Calculated properties

Within PBEsol, SnTi2Pb3O9 [P4mm, No. 99] is found to have a calculated band gap of 1.62 eV. Within PBEsol, Na2H2OTe [Pm] is found to have a mean electron effective mass of 0.43 electron masses. Cs2TlBiI6 [Fm-3m] was studied in HSE06@PBE, where its calculated smallest direct gap equals 1.778 eV. Within RPBE, TiLi2O3 [C2/m, No. 12] (C2/m-type order, 39% pairs of dissimilar atoms) (remark: doubtful) is found to have a density of states within about 0.4 eV of the Fermi level of 0.339 states/eV per atom. When TaYO4 (phase not stated) is measured, the optical gap is 5.1 eV (undoped, absorption and luminescence spectra). TaYO4 [P-4m2, No. 115] was studied in LDA, where its calculated band gap equals 2.24 eV. Within GLLB-SC, Al4InBN6 [P3m1, No. 156] is found to have a mean electron effective mass of 0.50 electron masses. Within HSE06@PBE, Y3In4AlN8 [C222] (+4.5% uniaxial strain along [100]) is found to have a calculated band gap of 1.80 eV. ordered Mg0.5Zn0.5PC [Pmm2, No. 25] was studied in r2SCAN (remark: doubtful), where its density of states within about 0.2 eV of the Fermi level equals 0.205 states/eV per atom.